{"formula": "coherently strained Si0.5Ge0.5 on (001) silicon", "case": "Si vacancy (charge 0; 3.5 Å into the Si0.5Ge0.5 from the interface; nearest its centre are Ge at 2.0 Å, Si at 2.0 Å and Si at 2.0 Å) in a stack", "xc": "PBEsol on HSE06 geometries", "remark": "atoms' shifts narrowly missed their lab check; one small model of the interface", "initial-state Ge 2p XPS shift produced by the defect at a single atomic site 2.0 Å from its center [eV]": 0.06, "defect-induced Si 2p XPS binding energy shift in the initial-state approximation, averaged over 2 atoms located 2.0 Å from the center of the defect [eV]": 0.42, "initial-state Ge 2p XPS shift produced by the defect at a single atomic site 2.1 Å from its center [eV]": 0.04, "initial-state Si 2p XPS shift produced by the defect at a single atomic site 3.5 Å from its center [eV]": 0.33, "initial-state Ge 2p XPS shift produced by the defect at a single atomic site 3.5 Å from its center [eV]": 0.12, "initial-state Ge 2p XPS shift produced by the defect at a single atomic site 3.6 Å from its center [eV]": 0.10}